Relaxed structures from a DFT study of an O dangling bond (backed by one Ge) near the interface of GeO2 on Ge(110)

They can include metastable forms and reference structures, such as a clean host or a free molecule. Learned potentials proposed many of the starting structures, and made any amorphous part.

A reaction's end (Ge127H4O71), relaxed in HSE06:
202
Lattice="11.3532 0 0 0 12.0419 0 -0.2367 0.3268 27.2834" pbc="T T T"
Ge 2.769 2.109 0.697
Ge 8.475 6.133 0.748
Ge 1.331 0.134 0.848
Ge 2.616 6.171 0.767
Ge 2.659 10.079 0.808
Ge 8.397 10.119 0.804
Ge 7.084 0.125 0.922
Ge 7.256 3.991 0.878
Ge 1.32 4.078 0.886
Ge 8.649 1.959 0.968
Ge 1.19 8.142 1.044
Ge 7.055 8.11 1.042
Ge 4.247 2.122 2.707
Ge 4.229 6.105 2.717
Ge 5.584 0.073 2.835
Ge 5.71 4.104 2.81
Ge 9.873 6.108 2.825
Ge 4.164 10.105 2.813
Ge 9.814 10.143 2.837
Ge -0.009 0.045 2.911
Ge -0.015 4.128 2.937
Ge 9.997 2.087 2.963
Ge 5.622 8.117 2.99
Ge 11.223 8.143 3.045
Ge 7.015 0.091 4.839
Ge 2.817 2.103 4.754
Ge 2.837 6.105 4.792
Ge 1.418 0.069 4.883
Ge 8.458 2.092 4.867
Ge 1.415 4.114 4.899
Ge 7.04 4.103 4.869
Ge 8.458 6.104 4.852
Ge 1.394 8.101 4.936
Ge 2.81 10.103 4.862
Ge 8.442 10.141 4.863
Ge 7.046 8.115 4.969
Ge 5.622 0.097 6.846
Ge 4.201 2.099 6.803
Ge 4.226 6.113 6.838
Ge 9.892 10.12 6.846
Ge -0.039 0.089 6.862
Ge 9.895 2.096 6.857
Ge -0.037 4.107 6.88
Ge 5.631 4.101 6.867
Ge 9.888 6.104 6.866
Ge -0.046 8.107 6.908
Ge 4.228 10.112 6.864
Ge 5.644 8.111 6.967
Ge 2.772 2.099 8.812
Ge 2.8 6.114 8.847
Ge 2.781 10.115 8.847
Ge 7.072 12.133 8.819
Ge 8.487 2.1 8.857
Ge 1.371 4.119 8.887
Ge 7.065 4.101 8.861
Ge 8.49 6.106 8.901
Ge 1.368 8.102 8.899
Ge 8.477 10.114 8.858
Ge 1.364 12.125 8.87
Ge 7.066 8.101 8.968
Ge 4.214 2.092 10.795
Ge 5.624 4.099 10.837
Ge 4.24 10.103 10.813
Ge 5.629 12.123 10.785
Ge 9.913 2.129 10.851
Ge -0.037 4.134 10.903
Ge 4.211 6.098 10.868
Ge -0.026 8.112 10.915
Ge 9.897 10.098 10.854
Ge -0.061 12.125 10.873
Ge 9.86 6.12 10.959
Ge 5.641 8.101 10.986
Ge 7.16 12.128 12.68
Ge 2.785 2.068 12.785
Ge 8.459 2.133 12.809
Ge 2.907 10.145 12.838
Ge 1.413 12.083 12.826
Ge 1.367 4.076 12.916
Ge 6.943 4.098 12.892
Ge 2.8 6.098 12.884
Ge 1.455 8.14 12.883
Ge 8.494 10.077 12.853
Ge 8.373 6.109 12.971
Ge 6.984 8.147 13.084
Ge 5.871 0.256 14.687
Ge 9.856 1.941 14.803
Ge 4.198 2.028 14.774
Ge -0.036 8.064 14.821
Ge 9.9 10.039 14.841
Ge 4.359 10.375 14.838
Ge -0.05 12.014 14.781
Ge 11.194 4 14.871
Ge 5.441 4.138 14.883
Ge 9.9 6.075 14.905
Ge 4.141 6.237 14.955
Ge 5.514 8.257 15.18
O 7.028 0.35 16.074
O 3.109 1.624 16.123
O 6.721 3.967 16.102
H 9.01 10.031 16.084
O 3.139 10.699 16.071
O 3.01 6.222 16.325
O 0.788 11.973 16.343
O 0.829 4.056 16.351
O 0.802 8.107 16.387
O 9.081 6.335 16.472
Ge 8.461 1.219 16.668
Ge 2.474 12.159 16.739
O 6.134 8.179 16.854
H 6.33 11.439 17.209
Ge 2.027 7.287 17.287
O 5.626 10.9 17.621
O 9.224 12.061 17.739
O 11.115 1.925 17.762
Ge 6.904 3.694 17.81
O 7.998 2.363 17.912
Ge 0.241 3.575 17.919
Ge 9.143 5.815 18.132
O 2.917 8.543 18.08
Ge 6.103 9.342 18.189
O 2.727 0.231 18.447
O 10.262 4.541 18.451
O 7.57 5.136 18.512
O 1.307 6.312 18.536
O 5.431 3.199 18.597
Ge 10.416 0.711 18.813
O 7.721 9.287 18.843
O 1.527 3.6 19.076
O 9.482 7.13 19.234
O 0.154 11.526 19.391
O 3.817 5.269 19.468
Ge 2.08 5.158 19.602
O 5.085 9.055 19.574
Ge 3.375 8.875 19.728
Ge 1.834 11.713 19.83
Ge 4.792 3.939 20.036
Ge 8.27 8.122 20.008
O 9.872 1.63 20.172
O 6.943 7.081 20.426
O 2.471 10.202 20.387
O 3.129 7.618 20.896
O 3.68 3.045 21.009
O 6.157 4.365 21.019
O 1.956 0.818 21.13
O 1.496 5.424 21.214
O 7.515 0.734 21.348
O 8.771 8.952 21.463
Ge 6.684 5.892 21.641
O 4.678 0.485 21.67
Ge 9.006 1.576 21.654
Ge 3.339 1.573 21.859
Ge 1.968 6.913 21.971
O 8.716 3.213 22.093
O 0.556 7.907 22.185
O 6.299 10.386 22.195
Ge 6.234 12.13 22.329
O 5.351 6.515 22.587
O 8.081 5.721 22.681
Ge 7.722 9.529 22.752
O 10.027 0.956 22.915
O 0.024 10.53 23.035
O 2.886 1.886 23.513
Ge 8.633 4.255 23.464
O 2.663 6.477 23.51
Ge 0.249 8.906 23.57
O 8.558 10.739 23.653
Ge 10.108 11.495 23.748
O 7.22 8.271 23.823
O 6.384 0.732 23.946
Ge 5.753 7.363 24.04
O 10.193 4.514 24.197
O 4.563 3.898 24.371
O 10.156 8.373 24.428
O 7.438 3.745 24.633
O 4.458 8.412 24.584
O 1.576 8.732 24.717
Ge 3.065 3.086 24.768
O 1.753 4.246 24.815
Ge 2.038 7.049 25.021
H 3.987 12.271 25.017
O 0.185 2.139 25.173
Ge 5.957 4.456 25.244
Ge 0.075 3.891 25.258
O 6.122 6.187 25.259
Ge 5.459 12.184 25.321
O 10.456 11.651 25.437
O 0.446 6.386 25.484
O 5.983 10.524 25.619
Ge 10.452 7.459 25.89
Ge 4.761 9.352 26.034
O 3.228 2.312 26.331
Ge 10.851 1.046 26.363
O 9.085 6.56 26.449
O 3.071 6.746 26.388
O 3.379 10.255 26.589
O 5.937 0.983 26.765
O 9.346 1.847 26.799
H 9.044 10.41 26.849
O 5.766 4.064 26.919
O -0.226 4.238 26.955
O 5.411 8.293 27.229
O 10.951 8.547 27.156

A reaction's end (Ge127H4O71), relaxed in HSE06:
202
Lattice="11.3532 0 0 0 12.0419 0 -0.2367 0.3268 27.2834" pbc="T T T"
Ge 2.771 2.11 0.703
Ge 8.478 6.131 0.747
Ge 2.62 6.172 0.764
Ge 2.661 10.078 0.809
Ge 8.396 10.117 0.811
Ge 1.334 0.133 0.857
Ge 7.084 0.123 0.931
Ge 7.256 3.991 0.88
Ge 1.323 4.08 0.891
Ge 8.648 1.958 0.969
Ge 1.191 8.142 1.042
Ge 7.055 8.106 1.044
Ge 4.246 2.114 2.714
Ge 4.227 6.097 2.719
Ge 5.582 0.065 2.841
Ge 5.708 4.096 2.813
Ge 9.872 6.1 2.825
Ge 4.163 10.098 2.815
Ge 9.812 10.136 2.844
Ge -0.011 0.038 2.917
Ge -0.017 4.121 2.939
Ge 9.995 2.08 2.966
Ge 5.62 8.109 2.992
Ge 11.222 8.135 3.043
Ge 7.011 0.078 4.848
Ge 2.81 2.088 4.761
Ge 2.833 6.09 4.795
Ge 8.454 2.079 4.87
Ge 1.411 4.1 4.902
Ge 7.035 4.089 4.873
Ge 8.454 6.089 4.852
Ge 1.389 8.087 4.935
Ge 2.807 10.089 4.862
Ge 8.439 10.128 4.87
Ge 1.413 12.096 4.891
Ge 7.044 8.101 4.971
Ge 4.191 2.077 6.813
Ge 4.223 6.095 6.842
Ge 9.888 2.074 6.861
Ge -0.043 4.085 6.883
Ge 5.622 4.076 6.87
Ge 9.884 6.083 6.865
Ge -0.051 8.087 6.907
Ge 4.219 10.092 6.866
Ge 9.886 10.101 6.856
Ge -0.045 12.111 6.872
Ge 5.614 12.118 6.852
Ge 5.637 8.094 6.967
Ge 2.763 2.068 8.827
Ge 2.793 6.097 8.849
Ge 7.053 12.103 8.834
Ge 8.482 2.064 8.864
Ge 1.372 4.098 8.886
Ge 7.059 4.067 8.862
Ge 8.474 6.075 8.892
Ge 1.359 8.086 8.898
Ge 2.785 10.092 8.856
Ge 8.463 10.091 8.866
Ge 1.355 12.091 8.883
Ge 7.058 8.074 8.97
Ge 4.212 2.052 10.812
Ge 9.945 2.086 10.836
Ge 5.611 4.067 10.836
Ge 5.595 12.063 10.796
Ge -0.045 4.109 10.892
Ge 4.205 6.069 10.873
Ge 9.844 6.092 10.943
Ge -0.051 8.08 10.905
Ge 4.157 10.066 10.881
Ge 9.88 10.072 10.862
Ge -0.033 12.072 10.916
Ge 5.604 8.094 10.968
Ge 7.199 12.139 12.643
Ge 2.728 1.982 12.765
Ge 8.5 2.141 12.79
Ge 2.728 6.069 12.844
Ge 1.457 8.163 12.836
Ge 1.491 11.904 12.843
Ge 1.349 4.019 12.906
Ge 6.952 4.082 12.876
Ge 8.497 10.067 12.892
Ge 8.37 6.1 12.965
Ge 6.97 8.138 13.058
Ge 3.092 10.014 13.085
Ge 6.018 0.525 14.698
H 5.468 11.01 14.682
Ge 9.874 1.913 14.796
Ge 4.101 2.041 14.774
Ge -0.018 8.044 14.782
Ge -0.032 11.991 14.757
Ge 11.182 3.984 14.86
Ge 5.442 4.087 14.855
Ge 4.064 6.119 14.908
Ge 9.909 6.066 14.888
Ge 9.912 10.019 14.875
Ge 5.611 7.958 15.24
Ge 4.57 10.092 15.738
O 3.089 10.969 15.886
O 6.692 3.972 16.109
H 9.018 10.02 16.118
O 6.982 0.565 16.156
O 3.061 1.773 16.189
O 3.017 6.151 16.342
O 0.863 8.109 16.338
O 0.786 4.1 16.359
O 0.743 12.028 16.369
O 9.1 6.307 16.463
Ge 8.501 1.267 16.707
Ge 2.402 0.267 16.774
O 6.214 7.817 16.939
O 5.458 10.487 17.232
Ge 2.054 7.271 17.259
O 11.141 1.957 17.804
Ge 6.929 3.724 17.815
O 9.226 12.096 17.785
O 8.129 2.487 17.911
Ge 0.234 3.617 17.939
O 3.004 8.542 18
Ge 9.153 5.842 18.137
Ge 6.089 9.132 18.131
O 2.752 0.255 18.464
O 10.3 4.609 18.528
O 7.574 5.179 18.514
O 5.484 3.182 18.624
O 1.349 6.372 18.566
Ge 10.431 0.74 18.843
O 7.685 9.308 18.804
O 1.562 3.635 19.051
O 9.491 7.193 19.199
O 0.174 11.543 19.39
O 3.853 5.274 19.461
Ge 2.115 5.183 19.601
O 5.106 9.042 19.576
Ge 3.39 8.867 19.688
Ge 1.848 11.725 19.842
Ge 4.821 3.944 20.041
Ge 8.278 8.168 19.987
O 9.913 1.646 20.218
O 2.483 10.193 20.338
O 6.971 7.108 20.424
O 3.109 7.611 20.845
O 3.692 3.056 21.003
O 6.176 4.387 21.029
O 1.976 0.811 21.152
O 1.516 5.426 21.212
O 7.534 0.744 21.36
O 8.773 9.015 21.432
Ge 6.702 5.918 21.638
O 4.697 0.508 21.663
Ge 9.017 1.593 21.681
Ge 3.356 1.59 21.866
Ge 1.969 6.925 21.961
O 8.711 3.23 22.102
O 0.563 7.926 22.176
O 6.298 10.406 22.201
Ge 6.245 12.149 22.337
O 5.36 6.545 22.569
O 8.095 5.743 22.684
Ge 7.727 9.552 22.743
O 10.027 0.978 22.951
O 0.023 10.541 23.035
O 2.9 1.899 23.518
Ge 8.637 4.275 23.471
O 2.672 6.5 23.499
Ge 0.253 8.916 23.569
O 8.561 10.754 23.657
O 7.234 8.28 23.8
Ge 10.114 11.505 23.763
O 6.384 0.75 23.954
Ge 5.76 7.383 24.029
O 10.201 4.518 24.198
O 4.564 3.917 24.372
O 10.159 8.379 24.421
O 7.441 3.765 24.638
O 4.467 8.431 24.577
O 1.581 8.742 24.712
Ge 3.072 3.099 24.775
O 1.756 4.256 24.81
Ge 2.042 7.057 25.016
H 3.989 12.276 25.02
O 0.197 2.145 25.186
Ge 5.959 4.476 25.245
O 6.128 6.206 25.247
Ge 0.081 3.896 25.261
Ge 5.461 12.192 25.328
O 10.468 11.651 25.45
O 0.449 6.394 25.472
O 5.989 10.532 25.62
Ge 10.453 7.463 25.885
Ge 4.766 9.361 26.035
O 3.234 2.323 26.335
Ge 10.857 1.051 26.374
O 9.086 6.564 26.444
O 3.073 6.749 26.381
O 3.382 10.26 26.588
O 5.935 0.987 26.775
O 9.348 1.85 26.8
O 5.764 4.082 26.919
H 9.043 10.407 26.855
O -0.223 4.25 26.956
O 10.956 8.551 27.149
O 5.414 8.295 27.225
